4H-SiC (space group P63mc), N on C's site next to a vacancy of Si, 4H polytype, charge 0, spin 3/2, on the hexagonal site of C and the quasi-cubic site of Si, about Cs symmetry; r2SCAN on HSE06 geometries (remark: such values missed their lab check; a state with opposed spins is lower; not HSE06's ground state; not corrected for spin contamination; values under 150 MHz may be the supercell's); axial ZFS DSS from the spin-spin interaction alone: 1380 MHz; unsigned ZFS E value (electron spin dipolar term only): 41 MHz